DFT results

cubic GaP (F-43m), Ni substituting for Ga at the P core of a 90° Shockley partial, Burgers vector 1/6⟨112⟩, line along ⟨110⟩, glide plane (111), core structure: glide set, with the double-period reconstruction, one defect per 15.4 Å of line / r2SCAN / shortest interatomic distance from Ni in the bulk crystal (charge state -1) 2.27 Å / q_Löwdin(Ni), bulk, defect charge -1 0.83 e / Hirshfeld moment on the Ni atom in the bulk crystal (q = -1) 1.23 Bohr magnetons